Calculated properties

FeRu2(CO)6Cl6·8H2O (space group P-1) / r²SCAN+U+rVV10 / 2p-projected electron count per C site in the occupied bands 2.0 / DOS-weighted average of E − E_VBM over occupied C 2p states -7.53 eV / 2p-projected electron count per O site in the occupied bands 4.7 / DOS-weighted average of E − E_VBM over occupied O 2p states -6.52 eV / 3p-projected electron count per Cl site in the occupied bands 5.5 / DOS-weighted average of E − E_VBM over occupied Cl 3p states -2.97 eV
BaLaCu2O5 (space group P4/mmm) / r²SCAN / 3d-projected electron count per Cu site in the occupied bands 9.1 / occupied Cu 3d band centre relative to EF -3.16 eV / 2p-projected electron count per O site in the occupied bands 5.0 / occupied O 2p band centre relative to EF -2.65 eV
Ca4Au3Bi (space group I4/mmm) / r²SCAN / 5d-projected electron count per Au site in the occupied bands 9.9 / occupied Au 5d band centre relative to EF -4.54 eV / 6s-projected electron count per Bi site in the occupied bands 1.8 / occupied Bi 6s band centre relative to EF -11.09 eV / 6p-projected electron count per Bi site in the occupied bands 4.7 / occupied Bi 6p band centre relative to EF -2.33 eV
Tl3Y2BiS6 (space group C2/m) / r²SCAN+rVV10 / 6s-projected electron count per Tl site in the occupied bands 1.9 / DOS-weighted average of E − E_VBM over occupied Tl 6s states -4.56 eV / 6p-projected electron count per Tl site in the occupied bands 0.9 / 4d-projected electron count per Y site in the occupied bands 1.7 / 6s-projected electron count per Bi site in the occupied bands 2.0 / DOS-weighted average of E − E_VBM over occupied Bi 6s states -10.23 eV
Ba2RhAuGa (space group P4/nmm) / r²SCAN / 5p-projected electron count per Ba site in the occupied bands 6.0 / occupied Ba 5p band centre relative to EF -14.14 eV / 4d-projected electron count per Rh site in the occupied bands 8.5 / occupied Rh 4d band centre relative to EF -2.38 eV / 5d-projected electron count per Au site in the occupied bands 9.8 / occupied Au 5d band centre relative to EF -4.95 eV
CaAlSi2 (space group Pnma) / r²SCAN / 3p-projected electron count per Al site in the occupied bands 2.1 / occupied Al 3p band centre relative to EF -4.95 eV / 3p-projected electron count per Si site in the occupied bands 3.2 / occupied Si 3p band centre relative to EF -3.97 eV
Fr2Pb2O3 (space group I213) / r²SCAN+rVV10 / 6s-projected electron count per Pb site in the occupied bands 1.6 / DOS-weighted average of E − E_VBM over occupied Pb 6s states -6.51 eV / 6p-projected electron count per Pb site in the occupied bands 1.4 / DOS-weighted average of E − E_VBM over occupied Pb 6p states -2.72 eV / 2p-projected electron count per O site in the occupied bands 5.1 / DOS-weighted average of E − E_VBM over occupied O 2p states -1.89 eV
Cs2PbCu2Cl6 (space group C2/m) / r²SCAN+rVV10 / 5p-projected electron count per Cs site in the occupied bands 6.0 / DOS-weighted average of E − E_VBM over occupied Cs 5p states -8.14 eV / 6s-projected electron count per Pb site in the occupied bands 2.0 / DOS-weighted average of E − E_VBM over occupied Pb 6s states -7.29 eV / 6p-projected electron count per Pb site in the occupied bands 1.3 / 3d-projected electron count per Cu site in the occupied bands 9.8
AuSb2 (space group Cmcm) / r²SCAN+rVV10 / 5d-projected electron count per Au site in the occupied bands 9.6 / occupied Au 5d band centre relative to EF -5.17 eV / 5s-projected electron count per Sb site in the occupied bands 1.8 / occupied Sb 5s band centre relative to EF -9.22 eV / 5p-projected electron count per Sb site in the occupied bands 3.3 / occupied Sb 5p band centre relative to EF -3.28 eV
NiPd5 (space group P4/mmm) / r²SCAN / 3d-projected electron count per Ni site in the occupied bands 8.7 / occupied Ni 3d band centre relative to EF -2.18 eV / 4d-projected electron count per Pd site in the occupied bands 9.3 / occupied Pd 4d band centre relative to EF -2.68 eV
Ra2EuTeO6 (space group Fm-3m) / r²SCAN / 5d-projected electron count per Eu site in the occupied bands 1.0 / occupied Eu 5d band centre relative to EF -5.77 eV / 4f-projected electron count per Eu site in the occupied bands 6.7 / occupied Eu 4f band centre relative to EF -0.18 eV / 5s-projected electron count per Te site in the occupied bands 0.8 / occupied Te 5s band centre relative to EF -12.36 eV
CsGaI4 (space group I-4) / r²SCAN+rVV10 / 5p-projected electron count per Cs site in the occupied bands 6.0 / DOS-weighted average of E − E_VBM over occupied Cs 5p states -7.35 eV / 4s-projected electron count per Ga site in the occupied bands 1.1 / DOS-weighted average of E − E_VBM over occupied Ga 4s states -6.66 eV / 4p-projected electron count per Ga site in the occupied bands 1.8 / 5p-projected electron count per I site in the occupied bands 5.3
Ta2NbTe6 (space group C2/m) / r²SCAN+rVV10 / 5p-projected electron count per Te site in the occupied bands 4.2 / occupied Te 5p band centre relative to EF -3.11 eV
Zr3NiIr2Al3 (space group P-62m) / r²SCAN / 3p-projected electron count per Al site in the occupied bands 2.3 / occupied Al 3p band centre relative to EF -3.15 eV
Cs4UNp3Se8 (space group R-3m) / r²SCAN+rVV10 / 5p-projected electron count per Cs site in the occupied bands 6.0 / occupied Cs 5p band centre relative to EF -10.17 eV / 6d-projected electron count per U site in the occupied bands 2.0 / 5f-projected electron count per U site in the occupied bands 3.1 / occupied U 5f band centre relative to EF -0.63 eV / 6d-projected electron count per Np site in the occupied bands 1.9
BiSbAs (space group C2/m) / r²SCAN+rVV10 / 5p-projected electron count per Sb site in the occupied bands 3.1 / occupied Sb 5p band centre relative to EF -3.72 eV / 4s-projected electron count per As site in the occupied bands 1.8 / occupied As 4s band centre relative to EF -10.98 eV / 4p-projected electron count per As site in the occupied bands 3.5 / occupied As 4p band centre relative to EF -3.20 eV
spinel MnFe2O4 (space group Fd-3m) / r²SCAN+U / 3d-projected electron count per Mn site in the occupied bands 5.2 / DOS-weighted average of E − E_VBM over occupied Mn 3d states -2.48 eV / 3d-projected electron count per Fe site in the occupied bands 5.7 / DOS-weighted average of E − E_VBM over occupied Fe 3d states -6.38 eV / 2p-projected electron count per O site in the occupied bands 5.2 / DOS-weighted average of E − E_VBM over occupied O 2p states -3.81 eV
Ag2Nb4O11 (space group Cc) / r²SCAN / 4d-projected electron count per Ag site in the occupied bands 9.9 / DOS-weighted average of E − E_VBM over occupied Ag 4d states -1.18 eV / 4d-projected electron count per Nb site in the occupied bands 2.5 / DOS-weighted average of E − E_VBM over occupied Nb 4d states -4.34 eV / 2p-projected electron count per O site in the occupied bands 4.9 / DOS-weighted average of E − E_VBM over occupied O 2p states -2.99 eV
Rb2Hg2PdBr4Cl4 (space group C2/m) / r²SCAN+rVV10 / 4p-projected electron count per Br site in the occupied bands 5.5 / DOS-weighted average of E − E_VBM over occupied Br 4p states -2.15 eV / 3p-projected electron count per Cl site in the occupied bands 5.5 / DOS-weighted average of E − E_VBM over occupied Cl 3p states -2.39 eV
Ti3V3Ir2 (space group Pmm2) / r²SCAN / 3d-projected electron count per Ti site in the occupied bands 3.0 / occupied Ti 3d band centre relative to EF -1.75 eV / 3d-projected electron count per V site in the occupied bands 3.9 / occupied V 3d band centre relative to EF -1.58 eV / 5d-projected electron count per Ir site in the occupied bands 7.9 / occupied Ir 5d band centre relative to EF -3.53 eV
AgAuSe2 (space group C2/m) / r²SCAN / 4d-projected electron count per Ag site in the occupied bands 9.8 / occupied Ag 4d band centre relative to EF -3.79 eV / 5d-projected electron count per Au site in the occupied bands 9.3 / occupied Au 5d band centre relative to EF -4.61 eV / 4p-projected electron count per Se site in the occupied bands 4.6 / occupied Se 4p band centre relative to EF -3.29 eV
Cs2CrCl5 (space group P4/mmm) / r²SCAN+U+rVV10 / 5p-projected electron count per Cs site in the occupied bands 6.0 / DOS-weighted average of E − E_VBM over occupied Cs 5p states -5.95 eV / 3d-projected electron count per Cr site in the occupied bands 4.4 / DOS-weighted average of E − E_VBM over occupied Cr 3d states -2.05 eV / 3p-projected electron count per Cl site in the occupied bands 5.6 / DOS-weighted average of E − E_VBM over occupied Cl 3p states -1.40 eV
IrSe2F (space group C2/m) / r²SCAN / 5d-projected electron count per Ir site in the occupied bands 7.5 / DOS-weighted average of E − E_VBM over occupied Ir 5d states -2.89 eV / 4p-projected electron count per Se site in the occupied bands 3.9 / DOS-weighted average of E − E_VBM over occupied Se 4p states -3.86 eV / 2p-projected electron count per F site in the occupied bands 5.6 / DOS-weighted average of E − E_VBM over occupied F 2p states -5.55 eV
CeCo2CmO6 (space group P2_1) / r²SCAN+U / 5d-projected electron count per Ce site in the occupied bands 1.4 / DOS-weighted average of E − E_VBM over occupied Ce 5d states -3.86 eV / 4f-projected electron count per Ce site in the occupied bands 0.8 / DOS-weighted average of E − E_VBM over occupied Ce 4f states -2.07 eV / 3d-projected electron count per Co site in the occupied bands 7.0 / DOS-weighted average of E − E_VBM over occupied Co 3d states -3.77 eV